First-principles data

compound, space group, system, theory, result
ordered W0.75Mo0.25S2, No. 44, uniaxial strain ∥ [100]: +2%, PBE+D3(BJ), d_max from W to its first coordination shell 2.418 Å; average Poisson strain -0.349 %
TaWMo2Se8, Pmm2, +2.25% biaxial strain in the (010) plane, r2SCAN+D3(BJ), d_max from W to its first coordination shell 2.556 Å; (010) out-of-plane strain -0.870 %
ordered W0.5Mo0.5SSe, No. 6, "(001) biaxial strain, ε = -1.5%", PBE+D3(BJ), d_max from W to its first coordination shell 2.526 Å; (001) out-of-plane strain 0.821 %
TaTiW6, No. 47, "(001) biaxial strain, ε = +1.6%", r²SCAN, d_max from W to its first coordination shell 2.794 Å; (001) out-of-plane strain -1.312 %
Re2WTiTe8, Pm, at 1.5 GPa, PBE+D3(BJ), d_max from W to its first coordination shell 2.884 Å; ΔV/V0 -2.746 %
TaW3O8, Pmmm, -, PBE, d_max from W to its first coordination shell 2.066 Å
ordered Hf0.5Zr0.5WP2, No. 25, "(010) biaxial strain, ε = -2.25%", r²SCAN, d_max from W to its first coordination shell 2.527 Å; (010) out-of-plane strain 1.945 %
Mo2Te8TiW, No. 25, -, rev-vdW-DF2, d_max from W to its first coordination shell 2.744 Å